Computed values

CrNbO4 [Cmcm], cell parameters taken from CrVO4 by GGA-PBE → mean nearest-neighbour distance 1.861 Å, mean distance d_avg of the 4 nearest atoms from the Nb site 1.857 Å
TaSTe [F-43m], on the lattice of ReSTe by GGA-PBEsol → mean nearest-neighbour distance 2.535 Å, mean distance d_avg of the 3 nearest atoms from the Ta site 2.404 Å
Ti5Nb2N7 [C2/m], (010)-plane biaxial strain: +2.25%, cell clamped out of plane by GGA-PBE → mean nearest-neighbour distance 2.152 Å, shortest bond length from N to its first coordination sphere 2.129 Å, longest N bond length in the first coordination shell 2.228 Å
W3Mo2 [Fmmm], (001)-plane biaxial strain: +2%, cell clamped out of plane by GGA-PBEsol → mean nearest-neighbour distance 2.741 Å, shortest bond length from W to its first coordination sphere 2.741 Å, longest W bond length in the first coordination shell 2.779 Å
ZrW4Ti3Si8 [Pm], uniaxially strained by +1.5% along [100], zero transverse strain by GGA-PBE → mean nearest-neighbour distance 2.530 Å, shortest bond length from Si to its first coordination sphere 2.487 Å, longest Si bond length in the first coordination shell 3.080 Å
Ta2O5 [Pmmn], cell parameters taken from V2O5 by GGA-PBEsol → mean nearest-neighbour distance 1.830 Å, mean distance d_avg of the 5 nearest atoms from the Ta site 1.918 Å
CuAu-ordered CuInS2 [P-4m2], +2% uniaxial strain along [100], other dimensions held by GGA-PBEsol → mean nearest-neighbour distance 2.351 Å, shortest bond length from Cu to its first coordination sphere 2.299 Å, longest Cu bond length in the first coordination shell 2.309 Å
CoNi7SiGe7 [Cm], (100)-plane biaxial strain: +2.25%, cell clamped out of plane by GGA-PBEsol → mean nearest-neighbour distance 2.337 Å, shortest bond length from Ni to its first coordination sphere 2.279 Å, longest Ni bond length in the first coordination shell 2.918 Å
RbLiSe2 [P63/mmc], on the lattice of KLiSe2 by GGA-PBEsol → mean nearest-neighbour distance 2.794 Å, mean distance d_avg of the 6 nearest atoms from the Rb site 3.084 Å
Fe2CoPd2Ni3 [C2/m], +1.6% biaxial strain in the (010) plane, other dimensions held by GGA-PBEsol → mean nearest-neighbour distance 2.570 Å, shortest bond length from Pd to its first coordination sphere 2.570 Å, longest Pd bond length in the first coordination shell 2.594 Å
CaCuNiP2 [I-4m2], cell parameters taken from CaAgNiP2 by GGA-PBEsol → mean nearest-neighbour distance 2.515 Å, mean distance d_avg of the 4 nearest atoms from the Cu site 2.370 Å
hcp K [P63/mmc] by GGA-PBEsol (remark: doubtful) → mean nearest-neighbour distance 4.646 Å, lattice constant a 4.652 Å, cell parameter along the c axis 7.582 Å, smallest separation between any potassium atom and another atom 4.646 Å
LiCuGa2S4 [Aem2] by GGA-PBEsol (remark: doubtful) → mean nearest-neighbour distance 2.251 Å, cell parameter along the c axis 10.62 Å
TaCrMoC3 [P3m1], (0001)-plane biaxial strain: +2%, cell clamped out of plane by GGA-PBE → mean nearest-neighbour distance 2.175 Å, shortest bond length from Mo to its first coordination sphere 2.208 Å, longest Mo bond length in the first coordination shell 2.226 Å
Sn4SSeTe2 [P2/m], +3% biaxial strain in the (001) plane, other dimensions held by GGA-PBE → mean nearest-neighbour distance 3.086 Å, shortest bond length from Sn to its first coordination sphere 3.022 Å, longest Sn bond length in the first coordination shell 3.264 Å
V2Se8I [I422], on the lattice of Ta2Se8I by GGA-PBE → mean nearest-neighbour distance 2.489 Å, mean distance d_avg of the 8 nearest atoms from the V site 2.592 Å